Computed values

According to harmonic transition-state theory on r²SCAN+rVV10//rev-vdW-DF2, CC(C)O* → CCO* + C* on Mo(110) (remark: the same calculation in rev-vdW-DF2 missed its lab check on barriers) has a lg(k_fwd/s⁻¹) at 200 °C of 5.7, a lg(k_fwd/s⁻¹) at 300 °C of 7.2, a lg(k_fwd/s⁻¹) at 400 °C of 8.3 and a base-10 logarithm of the per-site reverse rate constant in s⁻¹ at 300 °C and unit coverages of -0.3.
At the harmonic transition-state theory on r²SCAN+rVV10//rev-vdW-DF2 level, the reaction (Cp)* + O* → cyclo[CCHCHCHCH]* + OH* on Ru(10-11) (remark: the same calculation in rev-vdW-DF2 missed its lab check on barriers) shows a log10 of the forward rate constant in s⁻¹ at 200 °C, per site at unit coverages of -2.4, a log10 of the forward rate constant in s⁻¹ at 300 °C, per site at unit coverages of 0.4, a log10 of the forward rate constant in s⁻¹ at 400 °C, per site at unit coverages of 2.3 and a base-10 logarithm of the per-site reverse rate constant in s⁻¹ at 300 °C and unit coverages of 5.0.